Compound & System & Theory & Remark & Bader effective charge of the Te being attacked [e] & Atoms-in-molecules (AIM) net charge of the leaving oxygen [e] & Partial charge (Bader) on the molecule's N [e] & QTAIM charge of the transferred H atom [e] \\
\hline
vitreous TeO2 & reaction Te-O + NH3 → Te-NH2 + H-O of one molecule with one Te-O bond, reactant geometry with the molecule by one typical bond, r(Te–O) = 1.99 Å, θ(Te–O–Te) = 126°, CN(attacked Te) = 4 O, CN(leaving O) = 2 Te & r2SCAN+rVV10 & a learned potential made the glass & 2.31 & -1.15 & -1.31 & 0.48 \\